Calculated properties

Si, H-Sn pair (H_i–Sn_Si), charge -1, C3v symmetry, local vibrational mode: the 2nd highest of 2, a bend or wag of H across its bond to Si, 2-fold degenerate by DFT-r2SCAN → deuterium isotopic shift Δν in the harmonic approximation (D substituted for the defect H) -215.7 cm⁻¹, harmonic H/D frequency ratio with the defect's H replaced by D 1.386